DFT results

v2-sregTM gives CrB-type YSi a density of states within about 0.4 eV of the Fermi energy of 0.529 states/eV per atom.
HSE06 hybrid DFT predicts that ErCo2Ge2 [I4/mmm] has a theoretical energy band gap of 0.00 eV.
r2SCAN meta-GGA gives Lu substituting for Ba in Ba2LaRuO6 [R-3] (1 in 6) (remark: not the ground state; doubtful) a ΔE_sub of -0.77 eV.
r2SCAN meta-GGA gives Ge substituting for Si in Nb2MnSi2 [P4/mbm] (1 in 12) (remark: not the ground state) a ΔE_sub of 0.63 eV.
vdW-DF2 predicts that a neutral Br monovacancy in hexagonal YHBrI [P-6m2] (32-atom cell) has a net magnetic moment of the simulation cell (spin only) of 1 Bohr magnetons and a max. atomic spin moment m_s of 0.148 Bohr magnetons.
r2SCAN meta-GGA predicts that the (11-20) trigonal Mo2TiSiC4 surface [P3m1] (6.6 Å film) (remark: doubtful: the gap is so narrow that the bands may be crossed or inverted) has a theoretical minimum vertical band gap of 0.095 eV.
GGA-PBEsol predicts that triclinic ScSeS [P-1] (remark: doubtful) has a CBM effective mass of 0.24 mₑ.
RS-DDH predicts that a Ta atom occupying a Zr lattice site (next to 4 S and 2 Se) in monoclinic ZrSSe [Pm] (1 in 8) has a theoretical widest gap in the density of states around E_F of 0.333 eV and a theoretical E_gap (HOMO-LUMO) of 0.000 eV. In the lab, ZrSSe (P-3m1) shows a band gap of 1.46 eV (single crystal, n-type, approximate).
SevenNet-l3i5+D3(BJ) (machine-learned potential) predicts that a neutral S vacancy (site 2 of 6) in TiSnS3Se [P3m1] (36-atom cell, from the pure elements) has an E_form of 1.58 eV.
GGA-PBEsol gives S substituting for Se (next to 3 Ba and 3 La) in BaLa2Se3 [P-3m1] (1 in 12) a ΔE_sub of -0.26 eV.
PET-OMat-S+D3(BJ) (machine-learned potential) gives hexagonal Ga2TeS [P63mc] a frequency of the lowest Γ-point optical mode (negative values denote imaginary frequencies) of 17.37 cm^-1.
r2SCAN meta-GGA predicts that the (100) tetragonal In2ZnGeN4 surface [I-42m] (4.8 Å film) has a workfunction of 5.91 eV.
EV93 predicts that a neutral Pd vacancy (site 2 of 4) in Pd5Bi2 [P-1] (28-atom cell) has a density of states within about 0.4 eV of the Fermi energy of 0.489 states/eV per atom.
GGA-PBEsol gives tetragonal Cu2Ag [I4/mmm] a theoretical energy band gap of 0.00 eV.
GGA-PBEsol predicts that trigonal Rb6TeSe5 [P31m] has an E_form of -0.90 eV atom⁻¹.
SevenNet-0 (machine-learned potential) predicts that Li3Hg2In3Se6S2 [P1] has a Voigt–Reuss–Hill shear modulus of 12.50 GPa, an E_Hill of 33.13 GPa, a maximum zone-centre vibrational frequency of the computational cell of 313.4 cm^-1, an energy of mixing ΔE_mix (reference states: Li3Hg2In3Se8 and Li3Hg2In3S8, both in space group P-4) of 1.151 meV per atom, a ν_VRH of 0.325 and a polycrystalline longitudinal sound velocity of 3.104 km/s.